Simulation summary

Q: What does GGA-PBEsol give for a neutral O vacancy defect (VO) (next to 1 Co and 2 Rh) in orthorhombic IrRh2CoO8 (Cmmm) (24-atom cell)?
A: The average outward displacement of the defect's nearest neighbors is -0.015 Å and the maximum atomic displacement in the host lattice is 0.065 Å.